Simulation summary

formula & symmetry & system & theory & remark & highest optical phonon frequency at Γ [cm^-1] \\
\hline
trigonal K2AgRhH6 & No. 164 & fixed Rb2AgRhH6 cell & PBEsol & without LO-TO splitting & 1820 \\